DFT results

| Crystal | Space group | System | Functional | Remark | Result |
|---|---|---|---|---|---|
| rock-salt ZnO(210) surface | Fm-3m, No. 225 | terminated by ZnO over ZnO | r2SCAN | - | surface energy γ 1.3 J/m^2 |
| wurtzite-stannite Cu2HgGeS4 | - | magnesium dopant on a copper site (Mg_Cu) | r2SCAN with HSE06 band edges | further charges may be stable | (+/0) CTL above the VBM 1.18 eV; donor ionization energy (+/0) 0.01 eV |
| cubic protactinium rhodium antimonide (Pa3Rh3Sb4) | I-43d, No. 220 | germanium dopant on an antimony site (Ge_Sb) | r2SCAN with HSE06 band edges | - | acceptor ionization energy (0/-) 0.01 eV; (0/-) CTL below the CBM 0.90 eV |
| low quartz (SiO2) | - | boron dopant on a silicon site (B_Si) | HSE06 | further charges may be stable | zero-phonon line for electron capture in charge state 0 6.01 eV; lattice relaxation energy for electron capture by the 0 charge state 1.59 eV; average phonon energy ⟨ħω⟩ for electron trapping at a defect of charge 0 105 meV; lower limit of the Huang-Rhys parameter for electron capture at q = 0 15.2; classical CC-diagram barrier to nonradiative electron trapping by a defect of charge 0 3.06 eV; emission peak energy for radiative electron capture in charge state 0 4.41 eV |
| orthorhombic intermetallic HfZr3Ga2(111) surface | Fmm2, No. 42 | terminated by Zr over Ga, Zr and Hf and, on the other side, terminated by Zr over Ga and Hf | r2SCAN | - | avg. surface energy γs 1.84 J/m^2; mean tensile surface stress τ (in-plane average) 1.9 N/m |
| ZrSn2 | Fddd | dilute Mn solute | r2SCAN | it replaces Sn | solution energy referenced to the solute chemical potential at saturation 0.91 eV; volume change ΔV -2.7 Å³ per solute atom; solute magnetic moment 4.2 μB |
| Hg2ZnTe3 | Cc | self-trapped electron | r2SCAN+rVV10 | no self-trapped carrier was found | trapping energy E_trap 0.00 eV |
| perovskite SmTiO3(100) surface | - | terminated by 2 O over Sm | r2SCAN+U | 4f levels left out | directionally averaged tensile surface stress 1.0 N/m |
| 4H-SiC | P63mc | Cl on C's site next to P on C's site | HSE06 | Cl_C–P_C(+4) may not be converged | total magnetisation (charge state +4) 0 μB |
| AgInSeS | Cc | Se vacancy, in the growth that favours it most | r2SCAN+rVV10 with HSE06 band edges | - | ΔEf(q = +2) with the Fermi energy at the VBM 1.27 eV; ΔEf(q = 0) with the Fermi energy at the VBM 1.72 eV; ΔEf(q = -1) with the Fermi energy at the VBM 3.06 eV; ΔEf(q = -2) with the Fermi energy at the VBM 4.76 eV |
| orthorhombic strontium thulium oxide (SrTm2O4) | Pnma, No. 62 | (001)-oriented surface, terminated by O over O and Sr | r2SCAN | 4f levels left out | computed energy gap at the surface 3.47 eV |
| TiTaGeC | P63mc | (10-11) surface, ending in Ta over C and, on the other side, ending in Ge over Ta and C | r2SCAN | - | avg. surface energy γs 2.06 J/m^2; mean tensile surface stress τ (in-plane average) 3.1 N/m |
| monoclinic titanium tin oxide (TiSnO3) | P21/m, No. 11 | vanadium dopant on a titanium site | r2SCAN+rVV10 with HSE06 band edges | further charges may be stable | (+/0) CTL above the VBM 1.01 eV; donor ionization energy (+/0) 2.07 eV; acceptor ionization energy (0/-) 1.92 eV; (0/-) CTL below the CBM 1.17 eV; (-/3-) CTL above the VBM 2.62 eV; (-/3-) CTL below the CBM 0.47 eV |
| B1 MgSe | - | fluorine dopant on a selenium site (F_Se) | DD-RSH-CAM | - | (+/0) CTL above the VBM 3.08 eV; donor ionization energy (+/0) 0.01 eV |
| okayamalite (Ca2SiB2O7) | - | calcium monovacancy (V_Ca) | HSE06 | - | (-/2-) CTL above the VBM 2.03 eV; (-/2-) CTL below the CBM 5.69 eV |
| tetragonal Ga2SiSe | I-42d, No. 122 | nitrogen dopant on a silicon site (N_Si), growth conditions most conducive to defect formation | r2SCAN with HSE06 band edges | - | ΔHf (EF = E_VBM + Eg/2) 2.73 eV |
| Hf0.367Zr0.633S3 | P21/m, No. 11 | substitutionally disordered alloy | r2SCAN+rVV10 | - | average Hf–S bond length 2.62 Å; average Zr–S bond length 2.64 Å |
| monoclinic C9H4FeN2O4(001) surface | P21/c, No. 14 | terminated by H (out of CH2) over N (out of CN), C (out of CH), H (out of CH), C (out of CN), N, CH (out of CH2) and C, from the bulk band edges | HSE06 | - | CBM depth below vacuum 3.2 eV |
| Sc2O2S | P63/mmc | interstitial O | r2SCAN with HSE06 band edges | further charges may be stable | (0/2-) CTL above the VBM 1.32 eV; (0/2-) CTL below the CBM 1.87 eV |
| hexagonal lanthanum zinc aluminum sulfide (La3ZnAlS7) | P63, No. 173 | zinc monovacancy (V_Zn) | HSE06 | further charges may be stable | (2+/0) CTL above the VBM 0.83 eV; (2+/0) CTL below the CBM 2.48 eV; (0/2-) CTL above the VBM 1.09 eV; (0/2-) CTL below the CBM 2.22 eV |
| VMoO5 | P4/n | (201) surface, ending in O over O (out of VO2), VO (out of VO2) and O | r2SCAN+rVV10 | - | surface energy γ 0.8 J/m^2 |
| tetragonal intermetallic Ca3Pd2Ag(001) surface | P4/mmm, No. 123 | terminated by a half layer of Ag over Ca | r2SCAN | - | surface energy γ 0.9 J/m^2 |
| BeO | P63mc | Si migration by the interstitial mechanism, wurtzite, charge +4 | r2SCAN | In r2SCAN another form that isn't compact lies up to 0.5 eV below the one that the barrier counts from | migration energy for two-dimensional diffusion in the (0 0 1) plane 2.56 eV; activation barrier for 3D migration (upper bound) 2.73 eV |
| rhombohedral bismuth selenide (Bi8Se9) | R-3m, No. 166 | Sr at infinite dilution | r2SCAN+rVV10 | it replaces Bi | solution energy referenced to the solute chemical potential at saturation 0.27 eV; volume change ΔV 0.4 Å³ per solute atom |
| ordered ferroelectric HfZrO4 | - | hydrogen diffusing interstitially, charge state +1 | CCSD(T) embedded in RPA+ | this method missed its lab check | barrier height for (0 1 0) in-plane migration 0.89 eV |
| CoNi8 | I4/mmm | (100) surface, ending in 3 Ni over CoNi2 | r2SCAN | - | work function 4.4 eV |
| hexagonal calcium silver phosphide (CaAgP) | P-62m, No. 189 | - | r2SCAN | - | shortest Ag–P distance 2.68 Å; shortest Ca–P distance 2.90 Å |
| hawleyite (CdS) | - | sulfur-on-cadmium antisite defect (S_Cd) | HSE06 | further charges may be stable | zero-phonon line for electron capture in charge state +1 1.19 eV; lattice relaxation energy for electron capture by the +1 charge state 0.42 eV; average phonon energy ⟨ħω⟩ for electron trapping at a defect of charge +1 27 meV; classical CC-diagram barrier to nonradiative electron trapping by a defect of charge +1 0.36 eV; emission peak energy for radiative electron capture in charge state +1 0.77 eV; PL FWHM (300 K, electron capture, initial charge +1) 0.36 eV |
| tetragonal VO(PO4) | P4/n, No. 85 | oxygen monovacancy (v_O), Wyckoff site 2c, atomic coordinates 0.25, 0.25, 0.75 | DD-RSH-CAM | further charges may be stable | (2+/+) CTL above the VBM 0.66 eV; (2+/+) CTL below the CBM 4.09 eV; (+/0) CTL above the VBM 3.71 eV; donor ionization energy (+/0) 1.04 eV |
| monoclinic HfO2 | P21/c | Ba on Hf's site next to a vacancy of O | HSE06 | - | metastable (+/0) CTL above the VBM 0.68 eV; metastable donor ionization energy (+/0) 5.01 eV |
| triclinic C9H16DyNaO9 | P-1, No. 2 | - | r2SCAN+rVV10 | 4f levels left out | exfoliation energy 11.1 meV/Å²; exfoliation energy 12 meV per atom; interlayer binding energy without relaxation of the isolated layer 14.1 meV/Å²; IE (monolayer) 6.34 eV |
| c-BAs | - | beryllium–vacancy complex (Be_B–V_B) | HSE06 | another spin is within 0.1 eV | total magnetisation (charge state 0) 0 μB |